Simulation summary

According to DFT-LDA, the (0 1 0) facet of InAl₃AsBi₃ in Cm, no. 8 (11.1 Å slab) has a CBM depth below vacuum of 4.29 eV. According to PBE+D3(BJ), a 2D sheet of Al₂TeSe (remark: doubtful) has a CBM depth below vacuum of 3.61 eV. At the GGA-PBEsol level, the (101̄0) facet of Pb₃SeTe₂ in P3̄m1, no. 164 (3.9 Å slab) shows a CBM depth below vacuum of 4.03 eV. According to DFT-LDA, a 2D sheet of TiSnPtSe₆ in Cm, no. 8 (1-layer slab) has a CBM depth below vacuum of 5.08 eV.